formula	symmetry	system	method	result
Ni5Zn2As	I4/mmm	-	DFT (PBEsol)	lowest optical phonon at the zone centre (negative if imaginary) 126.5 cm⁻¹
AuNi5Te8	I-4m2	Zn substituting for Ni (4-fold site), 1 in 10	DFT (PBEsol)	substitution energy 0.05 eV
Mg6CoNiAu4	I4/mmm	-	SevenNet-l3i5 (machine-learned potential)	elastic Debye temperature 177.9 K
W4Ta7Mo5	P-43m	-	MS2	reflectance at 589 nm 54.04 %; refractive index at 589 nm 3.143; extinction coefficient at 589 nm 3.192; extinction coefficient at 193 nm 3.498